sphalerite-type ZnS(110) with a 2:1 mix of molecular and dissociated (SH + H) H2S, totaling one molecule per surface Zn, band of the S-H stretch of SH bonded to Zn (the lower in wavenumber of 2 such; one mode per cell), 1.2 nm² cell by rev-vdW-DF2 -> wave number (harmonic) 2462 cm-1
gas-phase dissociation BMe2(NH2) → BMe(NH2) + CH3 by ωB97M-V//ωB97X-D3(BJ) (remark: not checked against measurements) -> bond dissociation energy (BDE) at 0 K 4.51 eV
ferroelectric Pca2_1 Hf0.5Zr0.5O2(001) film sandwiched between Ti-terminated TiN(111) electrodes under short-circuit conditions, 6 cation planes thick, ordered alloy, rock-salt TiN strained to fit the film, abrupt single-domain model, polarization counted from cubic fluorite by TASK on r²SCAN+rVV10 geometries (remark: the same calculation in HSE06 missed its lab check; the film is so thin that its interfaces distort its middle; the film became distorted at an interface) -> Schottky barrier for electrons ΦBn (P away from the contact) 1.01 eV, electron barrier height for polarization directed toward the interface 0.59 eV, EF − EV at the interface that the polarisation points away from 4.24 eV, hole SBH at the interface on the head side of the polarization vector 4.66 eV
amorphous InGaZnO_x (In/Ga/Zn molar ratio 1/3/6), Ga atom (bonded to 4 O; 3.97 Å from the defect) at interstitial H (charge -1; as H on metal; nearest metals Zn at 1.6 Å, Zn at 1.7 Å, Ga at 2.3 Å, Zn at 2.8 Å and In at 3.1 Å) by r2SCAN (remark: such values missed their lab check; a learned potential made the glass; usually not the lowest form at this charge) -> ⁷¹Ga quadrupole coupling constant (C_Q) -17.6 MHz, quadrupolar asymmetry parameter ηQ 0.73